crystal; case; functional; remark; minimum segregation energy over all sites, relative to the most stable bulk Mo site (negative if bound) [eV]
Sc at the Σ = 9 (221)[1-10] symmetric tilt grain boundary in bcc Mo; 1.12 solute atoms per nm²; r2SCAN; this method missed its lab check; -1.34